Calculated properties

| Compound | Space group | Theory | Result |
|---|---|---|---|
| KHg2InSe4 | I222 | sX-LDA | calculated Eg (direct) 1.713 eV |
| Zr4Ti3VAs4 | C2/m | DFT (r2SCAN) | ρ_calc 6.822 g/cm³; nearest-neighbor distance averaged over all atoms 2.692 Å; cell length a 5.336 Å; b 14.69 Å; cell parameter along the c axis 5.336 Å; lattice parameter β (conventional cell) 90.37 degrees |